Calculated properties

According to hybrid DFT (HSE06), a Ga atom (bonded to 4 N at 1.94 to 1.96 Å; 6.2 Å into the GaN from the interface at the Ga face (0001) of GaN) in a stack of pseudomorphic Al0.5Ga0.5N/GaN(0001) (remark: one small model of the interface; the alloy is an ordered stand-in) has an IAO-derived net atomic charge q(Ga) in the ground state of 0.85 e.
According to hybrid DFT (HSE06), a Ga atom (bonded to 4 O at 1.81 to 1.90 Å; 4.0 Å into the amorphous InGaZnO4 from the interface) in a stack of a-Al2O3/a-InGaZnO4 stack (remark: one small model of the interface) has an IAO-derived net atomic charge q(Ga) in the ground state of 1.06 e.
According to hybrid DFT (HSE06), a Ga atom (bonded to 3 N at 1.94 to 2.09 Å and 1 Ga at 2.67 Å; 1.8 Å from the defect's centre; 0.7 Å into the GaN from the interface at the Ga face (0001) of GaN) at an N vacancy (charge -1; 1.4 Å into the GaN from the interface at the Ga face (0001) of GaN) in a stack of Si3N4/GaN structure with polar interfaces (remark: one small model of the interface) has an IAO-derived net atomic charge q(Ga) in the ground state of 0.53 e.
At the hybrid DFT (HSE06) level, a Ga atom (bonded to 4 N at 1.94 to 1.98 Å; 1.6 Å into the GaN from the interface) in a stack of SiO2 on GaN(1-100) (remark: one small model of the interface) shows an IAO-derived net atomic charge q(Ga) in the ground state of 0.89 e.
At the hybrid DFT (HSE06) level, a Ga atom (bonded to 5 O at 1.88 to 2.12 Å; 5.9 Å into the amorphous InGaZn4O7 from the interface) in a stack of amorphous Al2O3 on amorphous InGaZn4O7 (remark: one small model of the interface) shows an IAO-derived net atomic charge q(Ga) in the ground state of 1.01 e.
At the hybrid DFT (HSE06) level, a Ga atom (bonded to 6 O at 1.89 to 2.30 Å; 2.2 Å into the amorphous InGa3Zn2O8 from the interface) in a stack of a-HfO2/a-InGa3Zn2O8 stack (remark: one small model of the interface) shows an IAO-derived net atomic charge q(Ga) in the ground state of 1.06 e.
At the hybrid DFT (HSE06) level, a Ga atom (bonded to 1 H at 1.58 Å, 1 O at 1.93 Å and 2 As at 2.41 to 2.44 Å; 0.8 Å into the GaAs from the interface) in a stack of Al2O3/GaAs(001) stack (Ga-terminated substrate) (remark: one small model of the interface) shows an IAO-derived net atomic charge q(Ga) in the ground state of 0.43 e.
According to hybrid DFT (HSE06), a Ga atom (bonded to 5 O at 1.88 to 1.96 Å; 5.2 Å into the amorphous InGa3Zn2O8 from the interface) in a stack of amorphous Al2O3 on amorphous InGa3Zn2O8 (remark: one small model of the interface) has an IAO-derived net atomic charge q(Ga) in the ground state of 1.02 e.
According to hybrid DFT (HSE06), a Ga atom (bonded to 3 O at 1.91 to 2.00 Å and 1 In at 2.96 Å; 1.6 Å from the defect's centre; 6.6 Å into the amorphous InGaZnO4 from the interface) at an O vacancy (charge 0; 6.5 Å into the amorphous InGaZnO4 from the interface) in a stack of amorphous HfO2 on amorphous InGaZnO4 (remark: one small model of the interface) has an IAO-derived net atomic charge q(Ga) in the ground state of 0.63 e.
At the hybrid DFT (HSE06) level, a Ga atom (bonded to 6 O at 1.87 to 2.28 Å; 3.1 Å from the defect's centre; at the interface) at an O vacancy (charge 0; 2.8 Å into the amorphous In3GaZn2O8 from the interface) in a stack of amorphous Al2O3 on amorphous In3GaZn2O8 (remark: one small model of the interface; includes a wider rearrangement of the stack) shows an IAO-derived net atomic charge q(Ga) in the ground state of 1.09 e.
According to hybrid DFT (HSE06), a Ga atom (bonded to 4 N at 1.92 to 1.95 Å; 3.8 Å from the defect's centre; 4.2 Å into the GaN from the interface at the N face (000-1) of GaN) at interstitial H (charge -1; 5.5 Å into the GaN from the interface at the Ga face (0001) of GaN) in a stack of pseudomorphic Al0.25Ga0.75N/GaN(0001) (remark: one small model of the interface; the alloy is an ordered stand-in) has an IAO-derived net atomic charge q(Ga) in the ground state of 0.85 e.
At the hybrid DFT (HSE06) level, a Ga atom (bonded to 4 O at 1.82 to 1.89 Å; 4.6 Å into the β-Ga2O3 from the interface) in a stack of a-SiO2 on (001)-oriented β-Ga2O3 (remark: one small model of the interface) shows an IAO-derived net atomic charge q(Ga) in the ground state of 1.14 e.
According to hybrid DFT (HSE06), a Ga atom (bonded to 3 As at 2.39 to 2.42 Å; 3.1 Å from the defect's centre; 6.1 Å into the In0.5Ga0.5As from the interface) at an As vacancy (charge +1; 7.9 Å into the In0.5Ga0.5As from the interface) in a stack of cation-terminated In0.5Ga0.5As(001)/Al2O3 heterostructure (remark: one small model of the interface; the alloy is an ordered stand-in) has an IAO-derived net atomic charge q(Ga) in the ground state of 0.22 e.
At the hybrid DFT (HSE06) level, a Ga atom (bonded to 4 O at 1.85 to 1.87 Å; 5.2 Å into the amorphous InGaZnO4 from the interface) in a stack of a-SiO2/a-InGaZnO4 stack (remark: one small model of the interface) shows an IAO-derived net atomic charge q(Ga) in the ground state of 1.07 e.
At the hybrid DFT (HSE06) level, a Ga atom (bonded to 4 As at 2.47 to 2.49 Å; 2.8 Å into the GaAs from the interface) in a stack of HfO2/GaAs(110) (remark: one small model of the interface) shows an IAO-derived net atomic charge q(Ga) in the ground state of 0.12 e.